TaP (space group I41md); RPBE on rescaled r2SCAN geometries (remark: not checked against measurements); area-normalized bulk ballistic conductance G_bal/A along [001] at 300 K: 0.0239 ×10¹⁵ S/m²
gas-phase metathesis of SiCl(CH₃)₃ with SiH₃N(CH₃)₂ yielding Si(CH₃)₃(N(CH₃)₂) and SiH₃Cl; ωB97M-V//ωB97X-D3(BJ); Eckart tunneling correction factor for the highest transition state at 100 °C: 1; Eckart tunneling correction factor for the highest transition state at 200 °C: 1; Eckart tunneling correction factor for the highest transition state at 300 °C: 1; Eckart tunneling correction factor for the highest transition state at 400 °C: 1
a shorted capacitor of wurtzite AlN (0001) between MoSi2(110) electrodes, 8 cation planes thick, tetragonal MoSi2 strained to fit the film, abrupt single-domain model; PBEsol on r2SCAN+rVV10 geometries (remark: not checked against measurements; an electrode reconstructed); out-of-plane internal field E_int in the film (positive if parallel to the polarization): -0.3 MV/cm
beta-trisilicon tetranitride, P_Si center, charge 0, spin 1/2, about C1 symmetry, nucleus: Si with 4 N at 1.72 to 1.74 Å, 3.15 Å from the atom with the most spin; PBEsol on HSE06 geometries (remark: this charge is never the stable one); ∫(ρ↑ − ρ↓) dV over the atom's Voronoi cell: 0.040 electrons
breakup of the free negative ion SnH(CF₃)⁻ into Sn(CF₃) and H⁻ fragments; ωB97M-V//ωB97X-D3(BJ) (remark: not checked against measurements); reaction energy for dissociation at 0 K: 3.55 eV
amorphous WO₃ with 4.1 OH/nm² (model of the native oxide on W), (cyclopentadienyl)trimethoxohafnium adsorbed, lateral cell area 1.46 nm², under 10 Pa of gas; transition-state theory on r2SCAN+rVV10 (remark: not checked against measurements; a structure isn't fully relaxed; one patch of a glass that a learned potential made; the adsorbed molecule has a nearly broken bond); log10 of the equilibrium fractional coverage by the intact molecule at 250 °C, ignoring reactions: -0.6
adsorbed SiF₄ on bare Ru(0001), adsorbed as the whole molecule, 0.99 per square nanometre; r2SCAN+rVV10; total Bader charge summed over the adsorbate atoms, net of nuclear charge: -0.09 e; adsorbate-induced work function change: -0.20 eV
bixbyite In2O3 (space group Ia-3), interstitial He, in the lowest form on its migration path; GGA-PBEsol (remark: not checked against measurements); lowest eigenvalue of the elastic dipole tensor in charge state 0 (positive for lattice expansion): 1.1 eV; P2 (q = 0), elastic dipole tensor eigenvalue with P1 ≤ P2 ≤ P3 (positive for expansion): 2.9 eV; largest eigenvalue of the defect force-dipole tensor at charge 0 (positive when the defect expands the lattice): 2.9 eV
gas-phase dissociative ionization e⁻ + InH2Me → InHMe + H⁺ + 2 e⁻; PBE0-D3(BJ)//ωB97X-D3(BJ) (remark: not checked against measurements); thermodynamic threshold energy at 0 K: 16.54 eV
anatase titania (space group I4₁/amd), Mn_Ti center; DD-RSH-CAM; shortest Mn–O bond length, q = 0: 1.89 angstrom; magnitude of the Mn displacement from its lattice site for defect charge 0: 0.00 angstrom; shortest Mn–O bond length, q = -1: 1.90 angstrom; magnitude of the Mn displacement from its lattice site for defect charge -1: 0.00 angstrom
elementary step H₂O* + * → OH* + H* on NiSi₂(111) with Si termination; harmonic transition-state theory on rev-vdW-DF2 (remark: this method missed its lab check on barriers); decadic logarithm of the forward rate coefficient in s⁻¹ at 200 °C: 8.6; decadic logarithm of the forward rate coefficient in s⁻¹ at 300 °C: 9.2; decadic logarithm of the forward rate coefficient in s⁻¹ at 400 °C: 9.7; base-10 logarithm of the per-site reverse rate constant in s⁻¹ at 300 °C and unit coverages: -1.2; log10 of the reactive sticking coefficient at 300 °C: -3.8
otherwise clean 2×1 surface of fully strained Si₀.₂₅Ge₀.₇₅(001) on Si, in-plane strain −3.0%, reaction H* + H* → H2(g) (recombinative desorption) at the two atoms of one dimer (Si-H and Si-H), surface supercell of 2.36 nm²; RPBE//r2SCAN+rVV10 (remark: r2SCAN+rVV10 missed its lab check on barriers; one random arrangement of the alloy); activation energy: 2.27 eV; backward barrier from the adsorbed products: 0.75 eV
hydroxylated α-Al2O3(0001), with 15.3 bridging OH per nm², reaction (O)2AlMe* + H2O → (O)2Al(OH)* + CH4 (co-reactant's ligand exchange; following O-H* + AlMe3 → O-AlMe2* + CH4 and then O-H* + O-AlMe2* → (O)2AlMe* + CH4; the grafted Al is bonded to one Al, two O and one OH of the surface), 1.37 nm² cell; transition-state theory on RPBE//r2SCAN+rVV10 (remark: r2SCAN+rVV10 missed its lab check on barriers; a higher saddle may lie on the way); log rate (base 10, s⁻¹ per free site) with the gas at 1 Torr as the initial state, at 100 °C: -14.6; log rate (base 10, s⁻¹ per free site) with the gas at 1 Torr as the initial state, at 200 °C: -11.2; log rate (base 10, s⁻¹ per free site) with the gas at 1 Torr as the initial state, at 300 °C: -8.9; log rate (base 10, s⁻¹ per free site) with the gas at 1 Torr as the initial state, at 400 °C: -7.3; log10 of the surface reaction rate constant in s⁻¹, starting from the adsorbed state, at 100 °C: -7.5; log10 of the surface reaction rate constant in s⁻¹, starting from the adsorbed state, at 200 °C: -3.4
otherwise H-covered Si(110), reaction SiH3* + H* → SiH2* + H2(g) (elimination from an adsorbed fragment; the group's H leaves with the other site's H) at two bonded surface atoms (Si-SiH3 and Si-H), 1.25 nm² cell; RPBE//r2SCAN+rVV10 (remark: not checked against measurements); reaction energy to separated products at the most favorable site found: 1.38 eV
non-crystalline In–Ga–Zn oxide with [In]:[Ga]:[Zn] = 2:1:1, In atom (bonded to 6 O; 3.70 Å from the defect) at an O vacancy holding two H (charge +2; as one H on metal and a hydroxyl; the missing O was bonded to 1 In, 1 Ga and 2 Zn; nearest metals In at 1.8 Å, Zn at 2.0 Å, Zn at 2.2 Å, Ga at 2.4 Å and Zn at 3.6 Å); r²SCAN (remark: not checked against measurements; a learned potential made the glass; without the cell's charged background, about 0.2 eV higher per unit of positive charge; with the core hole its sign may differ); initial-state indium 1s core-electron binding energy minus its mean value in the film without defects: 0.16 eV; initial-state chemical shift of the In 1s XPS binding energy from the same atom's defect-free value: -0.05 eV
non-crystalline In–Ga–Zn oxide with [In]:[Ga]:[Zn] = 1:3:6, In atom (neighbours O at 2.06, 2.09, 2.15, 2.15 and 2.20 Å; nearest metal Zn at 2.97 Å; 5.11 Å from the defect) at an O vacancy holding one H (charge 0; as H on metal; the missing O was bonded to 1 In, 2 Ga and 1 Zn; nearest metals Ga at 1.7 Å, Ga at 1.9 Å, Zn at 1.9 Å, In at 2.6 Å and Ga at 3.2 Å); LAK on r2SCAN geometries (remark: a learned potential made the glass; this form is never the stable one in HSE06); l = 0 component of the spin population in the atom's PAW augmentation sphere: 0.002 electrons; spin-up minus spin-down p occupancy of the atom's PAW sphere: 0.002 electrons; nd↑ − nd↓ in the atom's PAW sphere: 0.001 electrons
pseudomorphic Nb/Ag(100); rev-vdW-DF2 (remark: the same calculation in r2SCAN+rVV10 missed its lab check on wetting; a layer relaxed to another structure in this method); ΔE per atom for adding monolayer 2 from unstrained bulk metal: -0.27 eV; ΔE per atom for adding monolayer 3 from unstrained bulk metal: 0.30 eV
interstitial O in amorphous Ga-Zn oxide (Ga:Zn = 5:1), charge -1, with O bonded to Ga at 2.09 Å, Zn at 2.09 Å, Ga at 2.14 Å; r²SCAN (remark: a learned potential made the glass); q_Bader of that O: -0.88 e
non-crystalline In–Ga–Zn oxide with [In]:[Ga]:[Zn] = 1:4:1, Ga atom (bonded to 4 O at 1.79 to 1.89 Å), defect-free quenched configuration #1; LAK on r2SCAN geometries (remark: such values missed their lab check; a learned potential made the glass); NQCC C_Q for Ga-71: 16.4 MHz
amorphous In-Zn oxide (In:Zn = 5:1), O atom (bonded to 3 In and 1 Zn at 1.97 to 2.29 Å), defect-free, quenched sample 2; r2SCAN with semicore states (remark: such values missed their lab check; a learned potential made the glass); ¹⁷O quadrupolar coupling constant C_Q: 1.96 MHz
first intermediate in the aqueous cleavage of the B-O bond of B(OH)2-OSi(OH)3 (a cluster model of borosilicate glass) by NH3, 3 further explicit waters, etchant at 1 mol/L, associative path; at this point: adduct; B3LYP-D4/C-PCM; boron–oxygen separation along the bond to the leaving group: 1.450 angstrom; length of the new B-N bond: 1.624 angstrom; bond angle between the newly attached and departing groups: 107 degrees
cleavage of the free Cd(OH) cation into Cd⁺ and a neutral OH fragment; ωB97M-V//ωB97X-D3(BJ) (remark: not checked against measurements); reaction energy for dissociation at 0 K: 1.94 eV
the product complex of the gas-phase protolysis Ru(dmpd)2 + HCl → Ru(dmpd)Cl + Hdmpd, singlet; Hdmpd: 2,4-dimethyl-1,3-pentadiene, dmpd: 2,4-dimethylpentadienyl; PBE0-D3(BJ)//ωB97X-D3(BJ) (remark: not checked against measurements); enthalpy at 298 K with respect to the infinitely separated reactants: -58.8 kJ mol⁻¹
adsorption system of HfCl₄ on hydroxylated Y₂O₃(111) (bixbyite), 3.1 bridging OH nm^-2, adsorbed as the whole molecule, 0.52 per square nanometre; rev-vdW-DF2//r2SCAN+rVV10 (remark: not checked against measurements; at best metastable, as a reacted form is lower in r2SCAN+rVV10; a bond of the surface opens); adsorption energy (negative if bound): -3.09 eV
one F-for-Si substitution 4.4 Å deep in C54-type TiSi₂(111) with Si termination, cell edges a₀ < b₀ < c₀; BEEF-vdW on rescaled rev-vdW-DF2 geometries (remark: the same calculation in rev-vdW-DF2 missed its lab check on pure metals; the clean surface is partly reconstructed); substitution energy of F for Si (F referenced to gas-phase HF minus ½ H₂, Si to solid Si): 2.09 eV
non-crystalline In–Ga–Zn oxide with [In]:[Ga]:[Zn] = 1:1:2, O atom (bonded to 1 In and 3 Zn; 3.68 Å from the defect) at interstitial H (charge -1; as a hydroxyl; nearest metals In at 2.5 Å, In at 2.6 Å, Zn at 2.6 Å, Zn at 2.8 Å and In at 2.9 Å); r²SCAN (remark: not checked against measurements; a learned potential made the glass; metals trap two of the electrons, and in HSE06 such forms are almost never as stable as charge +1; without the cell's charged background, about 0.2 eV higher per unit of positive charge; with the core hole its sign may differ); initial-state oxygen 1s core-electron binding energy minus its mean value in the film without defects: -0.14 eV; initial-state chemical shift of the O 1s XPS binding energy from the same atom's defect-free value: 0.04 eV
W(CO)₅ + CH₃CH₂I → W(C₂H₅)I(CO)₅ (gas phase, oxidative addition); PW6B95-D3(BJ)//ωB97X-D3(BJ) (remark: the same calculation in ωB97M-V missed its lab check on activation energies; backside and radical paths weren't searched); ΔH‡(298 K) relative to separated reactants on the singlet surface: 34.2 kJ mol⁻¹
gas-phase electron-impact dissociative ionization e + AsO₂I → AsO₂⁺ + I + 2e; ωB97M-V//ωB97X-D3(BJ) (remark: not checked against measurements); thermodynamic threshold energy at 0 K: 11.89 eV
the gas-phase dissociative electron attachment e⁻ + YCl2(SH) → YCl2 + SH⁻; PBE0-D3(BJ)//ωB97X-D3(BJ) (remark: not checked against measurements); thermodynamic threshold energy at 0 K: 1.79 eV
cuprous nitride (Cu₃N) (space group Pm3̄m); r2SCAN+rVV10//rev-vdW-DF2 (remark: not checked against measurements); ΔfH at T = 298 K, harmonic, referenced to Cu(s) + N₂(g) at p(N₂) = 1 bar: 0.242 eV atom⁻¹
gaseous WMe5, name: pentamethyltungsten; ωB97M-V//ωB97X-D3(BJ) (remark: spin-contaminated); anion relaxation energy (E_relaxed − E_neutral geometry): -0.81 eV
Rh1 Sc1 Si1 (space group Pnma), structure optimized with r2SCAN, axes chosen so that c > a > b; LAK; areal ballistic conductance for transport normal to the (111) plane: 0.316 ×10¹⁵ S/m²